First-principles data

| Formula | Case | Method | Remark | Result |
|---|---|---|---|---|
| adlayer of CuCp on Al/Cu-terminated θ-CuAl2(101) | periodic surface cell of 1.41 square nanometres | optB88-vdW//rev-vdW-DF2 | not checked against measurements; at best metastable in rev-vdW-DF2 | mean reaction energy per adsorbate for forming the adlayer from Cu(s), CH4(g) and H2(g), at 2.8 nm⁻² 5.25 eV |
| O* on Al/Cu-terminated η2-CuAl(001) (b < c < a) | periodic surface cell of 1.23 square nanometres | r²SCAN+rVV10//rev-vdW-DF2 | not checked against measurements; the surface itself rearranges; lies above a mixture of thinner and denser layers in rev-vdW-DF2 | E_f per adsorbate at 4.1 nm⁻² (average, referenced to O2(g)) -3.97 eV |